Computed values

According to PET-MAD-S 1.6 (machine-learned potential), Cs1 F6 Li1 Zr1 in P312 has a heat of formation of -3.7 eV per atom.

According to r2SCAN-L, Pd5 Sn1 in C2/m has a mean atomic volume of 16 Å³ per atom.

At the MACE-MPA-0 (machine-learned potential) level, Ca2 P2 Pd1 Zn1 in P-6m2 shows a VRH shear modulus G of 27.79 GPa, a Young's modulus E in the Hill approximation of 71.90 GPa, an elastic stiffness coefficient c11 of 133.0 GPa, an elastic stiffness coefficient c12 of 70.48 GPa, an elastic stiffness coefficient c13 of 30.74 GPa and an elastic stiffness coefficient c33 of 58.46 GPa.

At the HSE06 hybrid DFT level, Al1 In1 Sb2 in R3m (remark: without LO-TO splitting) shows a top zone-centre optical mode of 323 cm^-1.

According to r2SCAN meta-GGA, Cl2 Li1 Tl1 in Cmcm (+1.5% biaxial strain parallel to (010)) has an average high-frequency dielectric constant of 3.380 and a direction-averaged n(0) of 1.839.

According to PET-OMat-S (machine-learned potential), InGaAl4P2Sb4 in Cm has a mean atomic volume of 28 Å³ per atom.

According to WC, Br6 K2 La1 Rb1 in R3 (+1% biaxial strain parallel to (0001)) has a mean atomic volume of 40 Å³ per atom.

At the DFT-LDA level, CaPt3Si in I4mm shows a heat of formation of -0.9 eV per atom.

According to MACE-MPA-0 (machine-learned potential), Sr2Ca2SbBiO in I4mm (+2% uniaxial strain along [001], other dimensions held) has a total energy per atom referenced to zero strain of 2.879 meV atom⁻¹ and a uniaxial normal stress (compression negative) of 1.560 GPa.

At the GGA-PBEsol level, Sc3RhNi2 in P4/mmm shows a lowest zone-center optical phonon frequency (negative if imaginary) of 94.82 cm^-1, a phonon-limited basal-plane resistivity at 300 K of 10.61 micro-ohm cm, a phonon-limited resistivity along the c axis at 300 K of 7.429 micro-ohm cm, an e-ph coupling constant of 0.204 and an electron mean free path λ (300 K) of 11.22 nm.

According to DFT-LDA, Al1 Ru1 in P213 (at the lattice parameters of PtAl) has a near-Fermi-level density of states (DOS, window half-width ≈ 0.2 eV) of 0.804 states/eV per atom.

At the GGA-PBEsol level, Ge1 Ni1 Zr1 in P63mc (remark: doubtful) shows an electrical resistivity at 300 K of 44 micro-ohm cm.

At the PET-OMat-S (machine-learned potential) level, GaAl2P3 in P3m1 shows a mean atomic volume of 21 Å³ per atom.

At the GGA-PBEsol level, Ca1 S4 Sr3 in Pm-3m shows an average high-frequency dielectric constant of 4.940, a direction-averaged n(0) of 2.223 and a birefringence (n_e − n_o) of 0.000.

At the r2SCAN meta-GGA level, Ag1 B1 Ge1 O4 in I-4 shows a CBM effective mass of 0.40 mₑ.

According to GGA-PBEsol, KLa2F7 in Cmmm has a lowest zone-center optical phonon frequency (negative if imaginary) of -72.68 cm^-1, an average high-frequency dielectric constant of 2.196 and a direction-averaged n(0) of 1.482.